Within DD-PBE0 on HSE06 geometries, the point defect $\mathrm{N_{B}}$ in hexagonal BN (at the measured lattice, charge -1, spin 1/2, about Cs symmetry, nucleus: N with 2 B at 1.38 Å, 2.19 Å from the atom with the most spin) (remark: a lower, rearranged state exists) is found to have an isotropic hyperfine parameter A$_{iso}$ of ¹⁴N of 50.0 MHz, a ¹⁴N anisotropic hyperfine constant b (A∥ = a + 2b) of 9.04 MHz and a net spin within the atom's Voronoi cell of 0.171 electrons.